Computed values

At the SCAN level, Ga2NI (P-6m2) shows a density of states N(E) averaged over approximately EF ± 0.2 eV of 0.154 states/eV per atom.
At the DFT (LDA) level, Ta2Nb2C3Si (R3m, rhombohedral) (-1.5% uniaxial deformation along [0001]) shows a density of states N(E) averaged over approximately EF ± 0.2 eV of 0.541 states/eV per atom, an energy relative to the unstrained structure of 2.388 meV per atom and a stress along the uniaxial loading direction (positive for tension) of -4.120 GPa.
At the DFT-PBE level, FeB-type YPt (Pnma) (-1.2% uniaxial strain along [001]) shows a density of states N(E) averaged over approximately EF ± 0.2 eV of 0.586 states/eV per atom.
According to AM05+SOC, ordered NiSi0.25Ge0.75 (Pm, monoclinic) (shear strain of +1.2% between the [001] and [010] directions) has a density of states N(E) averaged over approximately EF ± 0.2 eV of 0.285 states/eV per atom.
According to AM05, HfNbCrN3 (P3m1, trigonal) has a density of states N(E) averaged over approximately EF ± 0.2 eV of 0.366 states/eV per atom, a DOS spin polarization near EF of -7.29 % and a max. atomic spin moment ms of 2.181 μB.
At the DFT (LDA) level, TaVN2 (P-6m2, hexagonal) (at a pressure of 6 GPa) shows a density of states N(E) averaged over approximately EF ± 0.2 eV of 0.105 states/eV per atom.
At the DFT-PBE level, Mg2Mn2N (P4/mmm, tetragonal) (uniaxial [100] strain of +1.5%, laterally clamped) (remark: not the ground state) shows a density of states N(E) averaged over approximately EF ± 0.2 eV of 0.612 states/eV per atom, a DOS spin polarization near EF of -20.36 % and a max. atomic spin moment ms of 3.623 μB.
At the DFT-PBEsol level, a sheet of VOBr (+1% biaxial strain in its plane) shows a density of states N(E) averaged over approximately EF ± 0.2 eV of 0.788 states/eV per atom, a DOS spin polarization near EF of 99.10 %, a max. atomic spin moment ms of 1.489 μB, an energy relative to the unstrained structure of 2.115 meV per atom and a mean in-plane stress (σxx + σyy)/2 (negative in compression) of 1.596 N/m.
At the DFT-r2SCAN level, Pt3NiAl4 (R3, rhombohedral) (under biaxial strain of -0.5% in the (0001) plane) shows a density of states N(E) averaged over approximately EF ± 0.2 eV of 0.177 states/eV per atom, an energy relative to the unstrained structure of 0.717 meV per atom and an average of the two in-plane principal stresses (tension taken as positive) of -1.699 GPa.
According to DFT-PBEsol, Li2AuGa (F-43m) (at 15 GPa) has a density of states N(E) averaged over approximately EF ± 0.2 eV of 0.262 states/eV per atom and an average vF of 11.21 10⁵ m/s.
At the DFT-r2SCAN level, Ir3Rh (C2/m) (+3.38% shear strain between [100] and [010]) shows a density of states N(E) averaged over approximately EF ± 0.2 eV of 0.929 states/eV per atom.
According to DFT-PBEsol, Si7C (P-43m, cubic) has a density of states N(E) averaged over approximately EF ± 0.2 eV of 0.061 states/eV per atom.
According to DFT-PBEsol, Hf2TiC2O (I4/mmm, tetragonal) (at the lattice parameters of Hf2TiN2O) has a density of states N(E) averaged over approximately EF ± 0.2 eV of 0.305 states/eV per atom.
According to DFT-r2SCAN, LaYAl4 (F-43m) has a density of states N(E) averaged over approximately EF ± 0.2 eV of 0.610 states/eV per atom.
According to r2SCAN+rVV10, Ba2FeMoSe6 (I4/m, tetragonal) (remark: doubtful: the average over energy may be far from the value at the Fermi level itself, and can even change the other way) has a density of states N(E) averaged over approximately EF ± 0.2 eV of 0.787 states/eV per atom.
At the GFN1-xTB (tight binding) level, ordered Ge0.5Si1.5C3 (R3m, rhombohedral) (at a pressure of 2 GPa) shows a density of states N(E) averaged over approximately EF ± 0.2 eV of 0.163 states/eV per atom.
At the DFT (LDA) level, CoPdNi2Si2Ge2 (Pm, monoclinic) shows a density of states N(E) averaged over approximately EF ± 0.2 eV of 0.288 states/eV per atom.
According to DFT-PBE, GaCrP (P-62m) has a density of states N(E) averaged over approximately EF ± 0.2 eV of 0.688 states/eV per atom, a DOS spin polarization near EF of -1.24 % and a max. atomic spin moment ms of 0.977 μB.
According to DFT-PBEsol, ScTi3N4 (Pm-3m, cubic) (at the lattice parameters of ScIn3N4) has a density of states N(E) averaged over approximately EF ± 0.2 eV of 0.552 states/eV per atom.
At the DFT-PBEsol level, TiNbN2 (P4/mmm, tetragonal) (+0.8% uniaxial deformation along [001]) (remark: doubtful: the k-mesh, or the interpolation on it, may be too coarse) shows a density of states N(E) averaged over approximately EF ± 0.2 eV of 0.467 states/eV per atom and an average vF of 7.616 10⁵ m/s.
At the PW91 level, NbCrCN (P3m1, trigonal) shows a density of states N(E) averaged over approximately EF ± 0.2 eV of 0.521 states/eV per atom and an average vF of 2.582 10⁵ m/s.
According to AM05, B27 titanium monosilicide (+1.5% uniaxial deformation along [001]) has a density of states N(E) averaged over approximately EF ± 0.2 eV of 0.314 states/eV per atom, an energy relative to the unstrained structure of 3.017 meV per atom and a stress along the uniaxial loading direction (positive for tension) of 4.259 GPa.
At the DFT-r2SCAN level, TiMoCo6 (P-6m2) (-1.2% biaxial strain in the (0001) plane) shows a density of states N(E) averaged over approximately EF ± 0.2 eV of 0.765 states/eV per atom, an energy relative to the unstrained structure of 5.618 meV per atom and an average of the two in-plane principal stresses (tension taken as positive) of -7.143 GPa.
According to DFT-PBEsol, CuAuTe (Cmcm, orthorhombic) has a density of states N(E) averaged over approximately EF ± 0.2 eV of 0.223 states/eV per atom.
At the DFT-PBE level, MnFe3PdNi3 (P4mm, tetragonal) (-0.5% uniaxial deformation along [110]) shows a density of states N(E) averaged over approximately EF ± 0.2 eV of 0.755 states/eV per atom, a DOS spin polarization near EF of -51.91 %, a max. atomic spin moment ms of 3.470 μB, an energy relative to the unstrained structure of 0.128 meV per atom and a stress along the uniaxial loading direction (positive for tension) of -0.596 GPa.
According to DFT-r2SCAN, Sb4PI (P4mm, tetragonal) has a density of states N(E) averaged over approximately EF ± 0.2 eV of 0.469 states/eV per atom.
At the revPBE level, HfAuGa (P-6m2, hexagonal) shows a density of states N(E) averaged over approximately EF ± 0.2 eV of 0.498 states/eV per atom.
According to BLYP, HfMoS4 (P-6m2, hexagonal) (remark: doubtful) has a density of states N(E) averaged over approximately EF ± 0.2 eV of 0.135 states/eV per atom.
According to DFT-r2SCAN, CoPtGeSi (Pm, monoclinic) has a density of states N(E) averaged over approximately EF ± 0.2 eV of 0.180 states/eV per atom.
According to DFT-PBEsol, Hf2NbVN4 (C2/m, monoclinic) (+0.8% uniaxial deformation along [010]) has a density of states N(E) averaged over approximately EF ± 0.2 eV of 0.398 states/eV per atom, a DOS spin polarization near EF of -2.69 %, a max. atomic spin moment ms of 0.459 μB, an energy relative to the unstrained structure of 0.755 meV per atom and a stress along the uniaxial loading direction (positive for tension) of 2.875 GPa.
According to RPBE, ZnCdW2O6 (R32, rhombohedral) has a density of states N(E) averaged over approximately EF ± 0.2 eV of 0.397 states/eV per atom.
At the DFT-PBE level, CoNiSi2 (P21, monoclinic) (+3% uniaxial deformation along [001]) shows a density of states N(E) averaged over approximately EF ± 0.2 eV of 0.407 states/eV per atom, an energy relative to the unstrained structure of 5.565 meV per atom and a stress along the uniaxial loading direction (positive for tension) of 5.330 GPa.